r2SCAN gives As6Sc5Ti [C2/m] a density of states within about 0.4 eV of the Fermi energy of 0.294 states/eV per atom.